First-principles data

[HSE06 ΔSCF on r2SCAN+rVV10 geometries] pristine GaN (10-10) facet, surface Ga atom (bonded to 3 N, and to Cl of the adsorbate; 0.1 Å below the adsorbate-free surface's top heavy atom; one of 2 alike) beside reacted Si2Cl6 (split into Cl4Si2 (on Ga and N) and 2 × Cl (on Ga)), areal coverage of 1.01 per square nanometer (remark: its lab check passed, but had no case like this; other products may be lower): Ga 2p3/2 BE shift from the substrate signal = 1.34 eV